formula	system	functional	remark	BE(Ge 3d5/2) relative to E_vac of the surface prior to adsorption (single-line experimental calibration) [eV]	Ge 3d5/2 chemical shift referenced to the substrate's own Ge 3d5/2 line [eV]
bare Ge(100) in the p(2×2) buckled-dimer reconstruction	surface Ge atom (bonded to 3 Ge, and to O of the adsorbate; 0.4 Å below the adsorbate-free surface's top heavy atom) beside the adsorbed product of the step MeOH → OMe* + H* (MeOH dissociates at a bond to H), θ = 0.78 nm⁻²	PBEsol ΔSCF on r2SCAN+rVV10 geometries	a 3p hole stands in for the 3d one; the product may have lower forms	34.30	0.47